{"formula": "BiMg5", "case": "(10-10) film, about 8 Å thick ({11-20} on the underlying hexagonal axes), with Cd for the outermost Mg", "xc": "HSE", "theoretical VBM–CBM gap [eV]": 0.00}
{"formula": "Ti3InAl2", "sg": "P4/mmm", "xc": "GGA-PBEsol", "N(E) within ~0.4 eV of EF [states/eV per atom]": 0.851}